Simulation summary

BaLaCu2O6 in Fm-3m was studied in r²SCAN, for the best-conducting or the mean polarisation, where its lowest plasmon excitation energy (polarization-averaged or polarized along the best-conducting direction) equals 3.67 eV.
Within DFT (r2SCAN), Zr2Rh5PtB in I4mm, No. 107 is found to have a volume of 14.5 A^3/atom.
The (213) surface of AgCd3 in I4/mmm was studied in DFT (r2SCAN) (remark: perhaps lowered by a distortion), where its E_surf equals 0.52 J m-2.
Mg3Sb2 in I-42d, No. 122 was studied in DFT (r2SCAN), where its magnetization M equals 0.00 Bohr magnetons per atom.
Ca5Sm2Rh in R-3m, No. 166 was studied in DFT (r2SCAN), where its width of the photon-energy range with indefinite permittivity equals 0.00 eV, its CIELAB chroma equals 7, its lightness in CIE L*a*b* colour space equals 77, its CIELAB a* equals 3, its b* component in CIE L*a*b* color space equals 6 and its smallest eigenvalue of the plasma frequency tensor equals 2.93 eV.
monoclinic WO3 in P21/c was studied in r²SCAN, of the electrons alone, at long wavelengths, where its birefringence Δn equals 0.311 and its optical index n equals 2.303. Experiment gives it a size of the birefringence of 0.42 (single crystal, 298 K, maximum birefringence, modified Chaulnes method) and a refractive index of 2.5 (single crystal, 298 K, mean of principal indices, modified Chaulnes method).
Within DFT (r2SCAN), BaCu9Au4 in I4/mcm, No. 140 is found to have an electrical resistivity at 300 K of 11.7 μΩ-cm.
The (11-1) face of Dy2MgTiO6 in Pm, No. 6 was studied in DFT (r2SCAN), where its E_surf equals 1.04 J m-2.
Within DFT (r2SCAN), PbBi6O12 in P1, No. 1 is found to have an enthalpy of formation of -1.15 eV atom⁻¹.
The (11-2) face of KCdBSe3 in Cc, No. 9 was studied in r²SCAN+rVV10, where its E_surf equals 0.35 J m-2.
Within DFT-PBEsol, the (010) face of CsNbO2F2 in Pc, No. 7 is found to have an E_surf of 0.25 J m-2.
HfF3 in Pm-3m, No. 221 was studied in r²SCAN+rVV10, where its calculated bandgap equals 0.00 eV.
Fe3Ni in P4/mmm, No. 123 was studied in G0W0@PBEsol, where its electron lifetime at 2 eV (G0W0 on PBEsol) equals 2.7 fs, its electron λ_inel (2 eV, G₀W₀ on PBEsol) equals 0.8 nm, its electron λ_inel (5 eV, G₀W₀ on PBEsol) equals 1.1 nm, its PBEsol+G0W0 quasiparticle lifetime of holes 2 eV below the Fermi level equals 2.8 fs, its hole IMFP at 2 eV from PBEsol-based G0W0 equals 0.5 nm and its ratio of majority-spin to minority-spin electron inelastic mean free paths at 2 eV (G0W0 on PBEsol) equals 28.4.
Within scattering in proportion to the density of states in r²SCAN with spin-orbit coupling, Ra3PbO in P63/mmc, No. 194 (temperature: 300) is found to have a S (undoped, T = 300 K, τ⁻¹ ∝ DOS) of 129 uV/K.
Ti3NbN4 in Pm-3m, No. 221 was studied in DFT (r2SCAN), where its superconducting gap variation across the Fermi surface (r2SCAN, SOC-corrected where applicable) equals 43 %, its clean-limit London penetration depth (r2SCAN, with any spin-orbit correction) equals 35 nm, its coherence length ξ of the defect-free superconductor from r2SCAN, with any correction for spin-orbit interaction equals 19 nm, its product λ⟨ω²⟩ of EPC constant and mean square phonon frequency in r2SCAN, with any SOC correction equals 1316 meV² and its logarithmic average phonon frequency ω_log equals 24.5 meV.
Within r²SCAN+U, Ba2Cu3O5 in Cmmm, No. 65 is found to have a calculated bandgap of 1.09 eV.
Within r²SCAN+rVV10, the (11-20) surface of HgGa2 in P-3m1 is found to have an E_surf of 0.66 J m-2.
Within DFT (r2SCAN), Pt2Au4Ga in I4/mmm, No. 139 is found to have a signed spin polarisation of the current (majority +, minority −) of 0.00 %, a minimum plasma frequency over all directions of 7.23 eV, a maximum plasma frequency over all directions of 8.20 eV, a ρλ of 10.8 10⁻¹⁶ Ω m², a ρλ along the best axis of 9.6 10⁻¹⁶ Ω m² and a resistivity × electron MFP, worst axis of 11.4 10⁻¹⁶ Ω m².
Y2CF2 in R-3m, No. 166 was studied in DFT (r2SCAN), where its ρ_calc equals 5.05 g/cm3 and its cohesion energy equals 6.18 eV atom⁻¹.
The (01-12) surface of SiBCP in R3m was studied in DFT (r2SCAN) (remark: may be polar), where its E_surf equals 2.20 J m-2.
Within r²SCAN+rVV10, Hf3TeSe5 in P31m, No. 157 is found to have a shear modulus G of 23 GPa and an E of 56 GPa.
Within DFT (r2SCAN), IrPtP4 in Pbca, No. 61 is found to have a K_0 of 199 GPa.
AgCuGa2Te2Se2 in C2, No. 5 was studied in r²SCAN+rVV10, where its lattice thermal conductivity κ_a at 300 K from r2SCAN BTE calculations equals 2.20 W m⁻¹ K⁻¹, its phonon thermal conductivity along b at 300 K from r²SCAN Boltzmann transport calculations equals 1.92 W m⁻¹ K⁻¹, its κ_L,c(300 K) from DFT (r2SCAN) + phonon BTE equals 2.30 W m⁻¹ K⁻¹, its Λ_50 at 300 K (phonon BTE, r2SCAN) equals 61.5 nm, its average lattice thermal conductivity κ_L at 300 K without isotope scattering (Boltzmann transport equation, r2SCAN) equals 2.22 W m⁻¹ K⁻¹ and its 4-phonon to total scattering rate ratio for heat-carrying modes (phonon BTE, r2SCAN, 300 K) equals 19.9 %.
Within evGW0, RhIrSe3 in R-3, No. 148 is found to have a calculated bandgap of 0.80 eV.
Cs3RbPb2Si2 in I-4c2 was studied in DFT (r2SCAN), where its magnetization M equals 0.00 Bohr magnetons per atom.
Li2Te in P63/mmc, No. 194 was studied in HSE06+D3, where its enthalpy of formation equals -1.09 eV atom⁻¹. When Li2Te (Fm-3m) is measured, the formation enthalpy is -355.64 kJ/mol (298.15 K).
Within phonons at Γ and the response to a field (r²SCAN), Zn2BiSb3 in P41, No. 76 (temperature: 600, bands: hse06, carriers: electrons, doping: 19) is found to have a total (electronic + ionic) dielectric constant passed to AMSET of 15.3 and an effective polar phonon frequency in energy units of 16 meV.
Within DFT (r2SCAN), Mo4O9F3 in R3, No. 146 is found to have an enthalpy of formation of -2.26 eV atom⁻¹.
Within DFT (r2SCAN), Cu12OTe8 in F-43m, No. 216 is found to have a ρ_calc of 6.53 g/cm3, an energy relative to competing phases of 166 meV atom⁻¹, a cohesion energy of 3.21 eV atom⁻¹ and a DOS(E_F) of 0.61 per eV per atom.
YPd in Cmcm, No. 63 was studied in DFT (r2SCAN), where its magnetization M equals 0.00 Bohr magnetons per atom.
YAl2(BO3)2(OH)3 in P3, No. 143 was studied in HSE06 with spin-orbit coupling, where its difference between the direct and fundamental band gaps (HSE06+SOC) equals 0.15 eV and its HSE06 energy gap without minus with spin-orbit interaction equals 0.00 eV.
Cr2Nb8Mo4O7 in P4/mmm, No. 123 was studied in DFT (r2SCAN), where its magnetization M equals 0.00 Bohr magnetons per atom.